DFT results

CN2NbW2 [C2]
functional: r2SCAN+D3(BJ)-ATM+SOC
D(E) averaged from about 0.4 eV below to about 0.4 eV above EF: 0.261 states/eV per atom

gallium lanthanum yttrium oxide Ga2LaYO6 [R32]
functional: DFT (PBE)
electron band mass: 0.49 m₀

AsFe4P [P4mm], substitutional germanium on the arsenic site, site fraction 1/4
functional: DFT (PBE)
remark: not the ground state; doubtful: the average over energy may be far from the value at the Fermi level itself, and can even change the other way
spin polarisation near the Fermi level: -60.25 %

1T-PtSe2
functional: DFT (PBEsol)
D(E) averaged from about 0.2 eV below to about 0.2 eV above EF: 0.249 states/eV per atom
Fermi-surface average of vF: 4.865 10⁵ m/s

iron molybdenum arsenide FeMoAs2 [Pmn21], (100) facet, 10.0-Å-thick slab
functional: r2SCAN meta-GGA
magnetic moment per atom: 0.67 Bohr magnetons per atom

CN2TiW2 [P-6m2], substitutional molybdenum on the tungsten site, site fraction 1/8
functional: DFT (PBEsol)
D(E) averaged from about 0.4 eV below to about 0.4 eV above EF: 0.250 states/eV per atom

AlB5Sb6 [P3m1]
functional: revPBE+D3(BJ)
D(E) averaged from about 0.4 eV below to about 0.4 eV above EF: 0.102 states/eV per atom

(010)-oriented BaSSe surface [Cc], 4.9-Å-thick slab
functional: PBE+D3
electron affinity χ: 3.59 eV

lead cadmium telluride PbCdTe2 [R-3m]
functional: MACE-MPA-0 (machine-learned potential)
Voigt–Reuss–Hill shear modulus: 16.04 GPa
VRH-averaged elastic modulus E: 42.70 GPa
elastic constant C11: 62.20 GPa
elastic constant C12: 34.01 GPa
elastic constant C13: 30.86 GPa
elastic constant C33: 62.30 GPa

(0001)-oriented rhombohedral Bi surface, 7.8-Å-thick slab
functional: DFT (PBEsol)
mean nearest-neighbour (NN) spacing: 3.066 Å
slab thickness between the outermost nuclei: 5.560 Å
minimum atomic pair distance r_min: 3.066 Å

rhombohedral Sb2Te3 [R-3m], neutral Sb vacancy, 35-atom cell
functional: HSE06 hybrid DFT
calculated largest spacing between adjacent energy levels near the Fermi level: 0.524 eV
M_tot per cell: 1 μB
max. atomic spin moment ms: 0.061 μB
measured: undoped Sb2Te3 (R-3m): band gap = 0.3 eV (300 K)

TlAlPAs [P3m1]
functional: DFT (PBEsol)
unit-cell edge length a: 4.102 Å
length of lattice vector c: 6.827 Å

TiAlO3 [R-3], Zr substituting for Ti, 1 in 8
functional: DFT (PBE)
unit-cell edge length a: 4.961 Å
length of lattice vector c: 13.97 Å
⟨dNN⟩ (dopant site, 6-fold coordination): 2.109 Å
relative change in mean atomic volume: 1.776 %

manganese rhenium germanide MnReGe2 [P21], (001) facet, 14.4-Å-thick slab
functional: r2SCAN meta-GGA
remark: doubtful: it includes the strain energy of another functional's geometry
surface energy per unit area: 2.13 J/m2

zinc-blende AlP [F-43m]
functional: DFT (PBEsol)
highest Gamma-point phonon wavenumber of the calculated cell: 433.8 cm^-1

LuGaAl2O6 [R3], neutral O vacancy (site 1 of 2), 40-atom cell
functional: r2SCAN meta-GGA
calculated largest spacing between adjacent energy levels near the Fermi level: 3.746 eV
calculated HOMO-LUMO energy gap ΔEHL: 3.746 eV